First-principles data

Task: estimate the DFT (r2SCAN) result for kagome Fe3Sn2 (space group R-3m).
Answer: square root of the per-axis mean-square displacement (MSD) of Fe at 0 K 0.044 Å and square root of the per-axis mean-square displacement (MSD) of Sn at 0 K 0.037 Å

Task: estimate the DFT (r2SCAN) result for beta-Tm2Si2O7.
Answer: square root of the per-axis mean-square displacement (MSD) of Tm at 0 K 0.030 Å, square root of the per-axis mean-square displacement (MSD) of Si at 0 K 0.039 Å and square root of the per-axis mean-square displacement (MSD) of O at 0 K 0.056 Å